First-principles data

## NiZr₅Sb₃ (#193), cobalt substitutional on nickel, substitution level 1/4
PBEsol results
DOS near EF (about ±0.4 eV): 0.681 states/eV per atom

## Ti₃C₂N (#12), molybdenum substitutional on titanium (site 2 of 2), substitution level 1/15
PBEsol results
DOS near EF (about ±0.4 eV): 0.296 states/eV per atom

## BiCu₂O₄ (#15), antimony substitutional on bismuth, substitution level 1/4
HSE06 results
DOS near EF (about ±0.4 eV): 0.011 states/eV per atom
total spin moment ms of the cell: 6 Bohr magnetons
maximum site-projected spin moment: 0.712 Bohr magnetons

## NiRuW₂ (#123), palladium substitutional on nickel, substitution level 1/8
HSE06 results
DOS near EF (about ±0.4 eV): 0.423 states/eV per atom

## Ba2WInO6 (Fm-3m), Ca substituting for Ba, 1 in 8
r²SCAN+D3(BJ)-ATM results
remark: doubtful: the average over energy may be far from the value at the Fermi level itself, and can even change the other way
DOS near EF (about ±0.4 eV): 0.575 states/eV per atom

## In₃Pd₂ (#164), tin substitutional on palladium, doped with 8.33% tin
PBEsol results
DOS near EF (about ±0.4 eV): 0.261 states/eV per atom

## TiNbAl6 (C2/m)
revTPSS results
DOS near EF (about ±0.4 eV): 0.328 states/eV per atom

## Co₂Sc₇S₂ (#44)
HSE12s results
DOS near EF (about ±0.4 eV): 0.505 states/eV per atom